| compound | system | method | remark | σ_Bader(Rh, bottom) [e/nm²] | net Bader charge per area σ_Bader of the upper TiSi2 [e/nm²] |
|---|---|---|---|---|---|
| the fcc Rh(111) / Ti-terminated C49 TiSi2(010) junction | listed from the bottom up, matched at 12:6 surface cells, strained by up to 1.8%, each crystal's close-packed rows turned from the last one's by 14° | DFT (r2SCAN) | an idealized interface | -5.3 | 5.3 |